Calculations on Nb<sub>5</sub>VN<sub>3</sub> (Cm) ((001) biaxial strain, ε<sub>∥</sub> = +1.5%, ε<sub>⊥</sub> = 0) with GGA-PBE yield an electronic density of states near the Fermi level (within about 0.2 eV) of 0.480 states/eV per atom, a strain energy of 10.03 meV/atom and a mean in-plane stress σ<sub>∥</sub> (positive = tensile) of 8.082 GPa.
Calculations on Pd<sub>2</sub>GaSb (Pmn2<sub>1</sub>) with GGA-PBEsol yield an electronic density of states near the Fermi level (within about 0.2 eV) of 0.289 states/eV per atom.
Calculations on Zr<sub>3</sub>STe<sub>5</sub> (P3m1) ((0001) biaxial strain, ε<sub>∥</sub> = -3%, ε<sub>⊥</sub> = 0) with PBE+D3(BJ) yield an electronic density of states near the Fermi level (within about 0.2 eV) of 0.372 states/eV per atom, a strain energy of 15.74 meV/atom and a mean in-plane stress σ<sub>∥</sub> (positive = tensile) of -3.358 GPa.
Calculations on a nanosheet of TiSSe with LDA+SOC yield an electronic density of states near the Fermi level (within about 0.2 eV) of 0.289 states/eV per atom.